We ran r2SCAN+rVV10 on HfO2 in the centrosymmetric orthorhombic Pbcn structure with yttrium substituting for 3.12% of the cations and hydrogen for 1.56% of the anions (fully relaxed, single Hf31YO63H SQS) and found that its effective coordination number of yttrium is 5.9, its mean bond distance of Y to its bonded neighbours is 2.220 angstrom, its effective coordination number of hafnium is 5.8, its mean bond distance of Hf to its bonded neighbours is 2.080 angstrom, its effective coordination number of oxygen is 2.9 and its mean bond distance of O to its bonded neighbours is 2.082 angstrom. We ran r2SCAN+rVV10 on polar orthorhombic (Pca21) ZrO2 with Y on 3.12% of the cation sites and H on 1.56% of the anion sites (fully relaxed, single Zr31YO63H SQS) and found that its effective coordination number of yttrium is 6.9, its mean bond distance of Y to its bonded neighbours is 2.253 angstrom, its effective coordination number of zirconium is 6.7, its mean bond distance of Zr to its bonded neighbours is 2.146 angstrom, its effective coordination number of oxygen is 3.4 and its mean bond distance of O to its bonded neighbours is 2.146 angstrom. We ran r2SCAN+rVV10 on Y+V co-substituted HfO2 with the tetragonal P42/nmc structure (cation-site fractions: 9.38% Y, 9.38% V) (fully relaxed, single Hf26Y3V3O64 SQS) and found that its effective coordination number of yttrium is 7.5, its mean bond distance of Y to its bonded neighbours is 2.303 angstrom, its effective coordination number of hafnium is 6.4, its mean bond distance of Hf to its bonded neighbours is 2.124 angstrom, its effective coordination number of vanadium is 4.0 and its mean bond distance of V to its bonded neighbours is 1.757 angstrom.